First-principles data

compound & system & functional & remark & ¹⁷O NMR quadrupolar coupling parameter C_Q [MHz] \\
\hline
amorphous InGaZnO₄ cooled from the melt at 270 K/ps & O atom (bonded to 2 In and 1 Zn; 3.99 Å from the defect) at an O vacancy (charge +2; the missing O was bonded to 1 In, 1 Ga and 1 Zn; nearest metals Zn at 2.1 Å, In at 2.5 Å, Ga at 3.0 Å, Ga at 3.1 Å and Ga at 3.5 Å) & HSE06 on r2SCAN geometries & such values missed their lab check; a learned potential made the glass & 5.40 \\